Compound  Space group  Theory  Formation energy [eV per atom]
Si₂B₂O₇  C2/m  r²SCAN  -2.5